DFT results

Q: What does r2SCAN give for the (H$_{\mathrm{i}}$–N$_{\mathrm{O}}$) defect complex in magnesium oxide (charge 0, atom: Mg with 1 H at 1.86 Å, 5 O at 2.02 to 2.16 Å and 1 N at 2.21 Å, 1.9 Å from the defect)?
A: The net Bader charge on Mg in the ground state is 1.66 e and the change in Mg Bader charge relative to the perfect crystal is -0.01 e.

Q: What does harmonic transition-state theory on r²SCAN+rVV10//rev-vdW-DF2 give for dissociation of adsorbed SiHN(CH$_3$)$_2$ into adsorbed SiN(CH$_3$)$_2$ and an adsorbed H atom on Si-terminated IrSi(011) (axes b < a < c) (remark: the same calculation in rev-vdW-DF2 missed its lab check on barriers; the saddle has no imaginary mode on a rigid slab)?
A: The log10 of the forward rate constant in s⁻¹ at 200 °C is 2.0, the log10 of the forward rate constant in s⁻¹ at 300 °C is 4.1, the log10 of the forward rate constant in s⁻¹ at 400 °C is 5.6 and the lg(k$_{rev}$/s⁻¹) at 300 °C, site-normalised, unit coverages is 7.3.

Q: What does r²SCAN+rVV10//rev-vdW-DF2 give for CH$_3$Br adsorbed on the Mo/N-terminated (001) surface of β-Mo$_2$N (remark: the same calculation in rev-vdW-DF2 missed its lab check)?
A: The adsorption energy E$_{ads}$ (negative = bound) is -0.94 eV and the ΔE$_f$ (vs. CH$_4$(g), HBr(g), H$_2$(g)) is -0.09 eV.

Task: estimate the RPBE on rescaled rev-vdW-DF2 geometries result for Cu in place of one Rh atom 4.0 Å below the Rh(110) surface (remark: the same calculation in rev-vdW-DF2 missed its lab check on pure metals).
Answer: substitution energy of Cu for Rh relative to bulk Cu and bulk Rh 0.25 eV and segregation energy ΔE$_{seg}$ referenced to a like site 5.2 Å beneath the surface (negative values favour this site) 0.00 eV

Task: estimate the r2SCAN result for an O atom (neighbours In at 2.04 Å (which has 4 O), Zn at 2.05 Å (5 O), Zn at 2.06 Å (4 O), In at 2.20 Å (4 O); 2.32 Å from the defect) at an O vacancy holding one H (charge +1; as H on metal; the missing O was bonded to 4 In; nearest metals In at 1.9 Å, In at 2.2 Å, In at 2.5 Å, Zn at 2.9 Å and In at 2.9 Å) in In-Zn-O in the amorphous phase (In:Zn at. ratio 1:2) (remark: such values missed their lab check; a learned potential made the glass).
Answer: ¹⁷O QCC (C_Q) 4.09 MHz and electric field gradient asymmetry parameter 0.25

Task: estimate the ωB97M-V without VV10//ωB97X-D3(BJ) result for gaseous ZnCl2(PH3) (name: dichloro(phosphine)zinc).
Answer: dipole moment 5.73 D

Q: What does r2SCAN give for a Zn atom (bonded to 3 O; 3.98 Å from the defect) at interstitial H (charge -1; as a hydroxyl; nearest metals Zn at 2.4 Å, Ga at 2.5 Å, Zn at 2.6 Å, Ga at 2.7 Å and Zn at 2.7 Å) in amorphous phase of In-Ga-Zn-O with 1:2:1 cation stoichiometry (remark: not checked against measurements; a learned potential made the glass; it may ionize in a larger cell; metals trap two of the electrons, and in HSE06 such forms are almost never as stable as charge +1; without the cell's charged background, about 0.2 eV higher per unit of positive charge; with the core hole its sign may differ)?
A: The initial-state zinc 1s core-electron binding energy minus its mean value in the film without defects is 0.70 eV and the Zn 1s binding energy shift in the initial-state approximation, relative to the same atom without the defect is -0.04 eV.

Q: What does RPBE//rev-vdW-DF2 give for O$_2$ on W(110) (remark: the same calculation in rev-vdW-DF2 missed its lab check on binding energies; some starts fell apart, so it may be short-lived)?
A: The harmonic-oscillator adsorption free energy at 10 Pa, 200 °C is -0.02 eV, the harmonic-oscillator adsorption free energy at 10 Pa, 300 °C is 0.21 eV and the harmonic-oscillator adsorption free energy at 10 Pa, 400 °C is 0.43 eV.